First-principles data

1. MgYRh4 (space group F-43m, cubic): r2SCAN+rVV10 ΔE_f -0.5 eV/atom
2. L12 Cu3Al (space group Pm-3m, cubic): PBEsol bulk modulus B_0 155 GPa
3. Zr3S2Se4 (space group R3), -1% uniaxial strain along [0001]: rVV10 (remark: without LO-TO splitting) highest-frequency Γ mode without LO–TO splitting 289 cm⁻¹
4. SrSnP2O8 (space group C2/m, monoclinic): PBEsol bulk modulus B_0 69 GPa
5. Ga2PN (space group P3m1, trigonal): HSE06 calculated energy band gap 0.0 eV
6. ZrAuCu2 (space group Pmm2, orthorhombic): PBEsol wavenumber of the lowest-lying optical phonon at the Brillouin zone centre (negative if imaginary) 103.0 cm⁻¹, electron-phonon coupling parameter 0.426, electron mean free path at 300 K 5.934 nm
7. cubic spinel Ge2SiN4, +1% biaxial strain in the (111) plane: PET-OMat-S (machine-learned potential) average κ_L at 300 K 33.71 W/m·K, phonon thermal conductivity perpendicular to the c-axis at 300 K 33.30 W/m·K, κ_L along the c axis at 300 K 34.54 W/m·K, lattice thermal conductivity (κ_xx + κ_yy + κ_zz)/3 at 300 K with one isotope per element 35.68 W/m·K
8. Rb2K2Na4Se3S (space group I4mm, tetragonal): optB88-vdW effective mass of electrons 0.25 m_e